We ran PBEsol (partly with r2SCAN force constants) + T-matrix and Boltzmann transport on Be_Si in 3C-SiC (No. 216) (1 × 10²⁰ cm⁻³ defects in the -1 charge state, 1 unpaired electron each, at 300 K in the relaxation time approximation, excluding scattering by free carriers) (remark: the same calculation in r2SCAN missed its lab check on dopants that give free carriers; the defect's scattering is probably a little low; leaves out scattering by the defect's spin or reorientation; may not be converged in the phonon mesh; from a small supercell, whose images affect the defect strongly; sensitive to a small gap between the defect's levels) and found that its phonon frequency (below which 50% of the heat is carried) is 3.9 THz and its phonon mean free path (below which 50% of the heat is carried) is 700 nm.